silicon (100)-(2×1) with a single hydrogen on each dimer atom, etch step (*Si)2(*SiH)CH + H2O2(g) → (*Si)2CH(OH) + *SiH(OH) (H2O2 breaking the C-Si dimer bond; C in place of the reacting Si atom), cell area 1.18 nm²
functional: HSE06-D3(BJ)//r²SCAN+rVV10
remark: not checked against measurements
reaction energy referenced to the separated reactants: -3.96 eV

α-quartz SiO2 [P3_221], Zn atom occupying a Si lattice site, -1 charge state, S = 1/2, symmetry close to C2
functional: DD-PBE0 on HSE06 geometries
net unpaired spin on all oxygen atoms combined: 0.85 electrons
net unpaired spin on all silicon atoms combined: 0.00 electrons
net unpaired spin on all zinc atoms combined: 0.15 electrons

the reactant complex of the gas-phase oxidative addition Co(CH2CHCH2)(CO)2 + NH3 → CoH(CH2CHCH2)(NH2)(CO)2, singlet
functional: PW6B95-D3(BJ)//ωB97X-D3(BJ)
remark: not checked against measurements
enthalpy minus the summed enthalpies of the isolated reactants, all at 298 K: -27.6 kJ mol⁻¹

Ge-doped antipolar orthorhombic Pbca Hf0.5Zr0.5O2 with 6.25% of the cation sites occupied by Ge, εxx = εyy = -2% referred to the polar phase's (111) plane, this phase's own lowest-energy orientation, one SQS realization, Hf15Zr15Ge2O64
functional: r2SCAN
remark: not checked against measurements
pseudocubic lattice parameter, shortest axis: 4.988 Å
intermediate axis length of the pseudocubic unit cell: 5.032 Å
longest edge of the pseudocubic cell: 5.214 Å

polar Pca2₁ Hf0.5Zr0.5O2 containing Gd on 6.25% of cation sites together with compensating O-site vacancies on 1.56% of O sites, (001) layer biaxially strained by +2%, one Hf15Zr15Gd2O63 quasirandom cell, no configurational averaging
functional: r²SCAN+rVV10
effective number of nearest neighbors of Gd: 6.4
mean bond length around Gd: 2.311 Å
effective number of nearest neighbors of Hf: 6.6
mean bond length around Hf: 2.142 Å
effective number of nearest neighbors of Zr: 6.4
mean bond length around Zr: 2.151 Å

polar Pca2₁ ZrO2 containing In on 6.25% of cation sites together with compensating O-site vacancies on 1.56% of O sites, (001) layer biaxially strained by +2%, one Zr30In2O63 quasirandom cell, no configurational averaging
functional: r2SCAN
remark: not checked against measurements
calculated E_gap (counting any defect levels): 3.88 eV

gaseous NiS, name: nickel monosulfide
functional: PBE0-D3(BJ)//ωB97X-D3(BJ)
remark: not checked against measurements; the double hybrid and the other functionals disagree; a ground state's spin is unsure; not a one-electron transition, so may not be a spectrum's first strong band
anion vertical detachment energy: 1.78 eV

gas-phase reaction Ca(allyl)2 → Ca(allyl) + allyl
functional: ωB97M(2)//PBE0-D3(BJ)
remark: not checked against measurements
BDE at 298 K: 241.1 kJ mol⁻¹